Computed values

| Formula | Space group | System | Functional | Remark | Result | measured |
|---|---|---|---|---|---|---|
| ZrTi3Pt4In2Sb2 | C2 | - | PET-OMat-S (machine-learned potential) | - | bulk modulus 134 GPa | - |
| vanadium dioxide | Pnma | - | revTPSS | - | net magnetic moment 0.33 μB per atom | - |
| Ti5MoFe6 | Immm | +2.4% uniaxial strain along [100] | r²SCAN | doubtful | net magnetic moment 0.19 μB per atom | - |
| Mn₇Al₂ | P3̄m1 | - | BEEF-vdW | doubtful | density of states within about 0.2 eV of the Fermi level 0.929 states/eV per atom; spin polarisation near the Fermi level 80.26 %; largest spin moment on one atom 2.450 μB | - |
| TiVFeCo | F4̄3m | biaxial ε_∥ = +1.6%, (001) plane | GGA-PBEsol | - | net magnetic moment 0.43 μB per atom | - |
| NaLiGeTeO₆ | R3 | biaxial ε_∥ = +1%, (0001) plane | r²SCAN | - | energy relative to the unstrained cell 2.238 meV/atom; mean in-plane stress, positive in tension 3.428 GPa | - |
| C10H12P2O4 | P-1 | at 1 GPa | rVV10 | - | mean electron effective mass 1.49 electron masses | - |
| monoclinic AlNbO4 | C2/m | +1.6% uniaxial strain along [010], other dimensions held | PBE0@PBE | - | computed smallest direct gap 6.439 eV | - |
| ZnBi₂O₆ | C2 | - | r²SCAN | doubtful: it includes the strain energy of another functional's geometry | formation energy -0.98 eV per atom | - |
| AgGaOS | P2₁/c | - | r²SCAN | - | density 5.140 g/cm³; mean distance to the nearest neighbour 2.095 Å; lattice constant a 9.150 Å; lattice constant b 5.275 Å; lattice constant c 6.043 Å; β of the conventional cell 91.14 ° | - |
| Hf₂SnSSe₅ | P3m1 | biaxial ε_∥ = -1%, (0001) plane | DFT-LDA | doubtful: the gap is so narrow that the bands may be inverted | hole mass (harmonic mean over directions) 0.246 m_e | - |
| Li₉Mg₂CoO₃ | P3̄m1 | - | r²SCAN | doubtful: the run may have ended in a false, metastable or unconverged electronic or spin state | volume 13.0 Å³ per atom | - |
| wurtzite mercury selenide | - | - | AM05 | - | bulk modulus 52 GPa | HgSe (F-43m): bulk modulus 53.8 GPa |
| CoAu₃C₆N₆ | P3̄1m | - | GGA-PBEsol | doubtful: two programs disagree under PBEsol | mean electron effective mass 1.49 electron masses | - |
| Sc₄Sb₂Se₉ | Cm | - | PET-OMAD-S+D3(BJ) (machine-learned potential) | without LO-TO splitting | highest zone-center phonon frequency 287 cm⁻¹ | - |
| 2H-SiC | P63mc | started as wurtzite | GGA-PBEsol | - | energy relative to the P3m1 structure 2.86 meV/atom | - |